crystal; system; method; remark; result
stepped (0001) surface of 4H-SiC (bilayer step height), all other surface sites capped by H; "reaction NH2* → NH* + H* (decomposition of an adsorbed fragment; the group's H moves to a surface C atom that is two bonds from its site) at two neighbouring atoms of a step's edge (C-NH2 and bare C), 2.62 nm² cell"; transition-state theory on r²SCAN+rVV10; "this method missed its lab check on barriers; the reference surface relaxed to a lower form"; "log10[k(1100 °C)/s⁻¹] 9.0; log10[k(1350 °C)/s⁻¹] 9.6; log10[k(1600 °C)/s⁻¹] 10.1"
α-cristobalite SiO2(101) surface with a single-silanol density of 4.9 nm⁻²; "reaction O-Hf(NEt2)3* + H2O + H2O → O-Hf(NEt2)2(OH)* + HNEt2 + H2O (co-reactant's ligand exchange; following O-H* + Hf(NEt2)4 → O-Hf(NEt2)3* + HNEt2; the grafted Hf is bonded to one O and one OH of the surface), 1.63 nm² cell"; transition-state theory on rev-vdW-DF2//r²SCAN+rVV10; "r2SCAN+rVV10 missed its lab check on barriers; a barrierless path may exist; a higher saddle may lie on the way; a lower path may exist"; "log10 k_ads→TS (k in s⁻¹) at 100 °C 6.6; log10 k_ads→TS (k in s⁻¹) at 200 °C 7.6; log10 k_ads→TS (k in s⁻¹) at 300 °C 8.3; log10 k_ads→TS (k in s⁻¹) at 400 °C 8.8"
otherwise H-covered Si(001)-2×1; reaction SnH4(g) → SnH3* + H* (dissociative adsorption) at the two atoms of one dimer (bare Ge and bare Ge), 2.36 nm² cell; transition-state theory on r²SCAN+rVV10; this method missed its lab check on barriers; log10 k_ads→TS (k in s⁻¹) at 1000 °C 11.7
a-HfO2 with 6.7 OH/nm²; etch step *Hf + *OH + HF(g) → *Hf-F + H2O(g) (HF turning OH into H2O), 1.19 nm² cell; transition-state theory on HSE06-D3(BJ)//r²SCAN+rVV10; "not checked against measurements; one patch of a glass that a learned potential made; other bonds change too; the products lie above the transition state"; "log10 of the rate coefficient in s⁻¹ for crossing the activation barrier from an intermediate, 25 °C 8.5; log10 of the rate coefficient in s⁻¹ for crossing the activation barrier from an intermediate, 250 °C 10.5; log10 of the rate coefficient in s⁻¹ for crossing the activation barrier from an intermediate, 600 °C 11.6"
hydrogen-covered silicon (111) surface; "reaction GaCl3(g) + H* → GaCl2* + HCl(g) (exchange with a surface group; the two bonds swap partners) at a surface Si atom, 1.15 nm² cell"; transition-state theory on r²SCAN+rVV10; not checked against measurements; "log10 k_ads→TS (k in s⁻¹) at 800 °C 7.0; log10 k_ads→TS (k in s⁻¹) at 1000 °C 7.9"
β-Si3N4(0001) terminated with 6.0 NH2 and 6.0 NH groups per nm²; reaction N-H* + ZrCl4 → N-ZrCl3* + HCl (first ligand exchange), 1.50 nm² cell; transition-state theory on ωB97M-V//r²SCAN+rVV10; "r2SCAN+rVV10 missed its lab check on barriers; a higher saddle may lie on the way; other bonds change too; the products lie above the transition state"; "log10 k_ads→TS (k in s⁻¹) at 100 °C 1.6; log10 k_ads→TS (k in s⁻¹) at 200 °C 4.0; log10 k_ads→TS (k in s⁻¹) at 300 °C 5.7; log10 k_ads→TS (k in s⁻¹) at 400 °C 6.8"
bare (111) facet of bixbyite-structured In2O3; ligand transfer O* + TiF4 → O-TiF3* + F*, which hands F to a top In atom (originally bonded to 5 O), 1.78 nm² cell; transition-state theory on HSE06-D3(BJ)//r²SCAN+rVV10; "not checked against measurements; a higher saddle may lie on the way; the ligand ends on another atom"; "log10 k_ads→TS (s⁻¹) at 150 °C, adsorbed state as reactant 7.5; log10 k_ads→TS (s⁻¹) at 250 °C, adsorbed state as reactant 8.7; log10 k_ads→TS (s⁻¹) at 350 °C, adsorbed state as reactant 9.5"
GaN(0001) with H background coverage around the reaction site; "reaction CH3* + H* → CH2* + H2(g) (elimination from an adsorbed fragment; the group's H leaves with the other site's H) at two neighbouring top atoms (Ga-CH3 and Ga-H), H on three top atoms in four, 1.05 nm² cell"; transition-state theory on HSE06-D3(BJ)//r²SCAN+rVV10; not checked against measurements; "log10[k(700 °C)/s⁻¹] -0.4; log10[k(900 °C)/s⁻¹] 1.7; log10[k(1100 °C)/s⁻¹] 3.2"